Computed values

Within HISS+SOC, intermetallic ZrCu<sub>2</sub>Ga (space group Fm-3m) (uniaxial [111] strain of -2.25%, laterally clamped) is found to have a calculated E<sub>gap</sub> of 0.0 eV.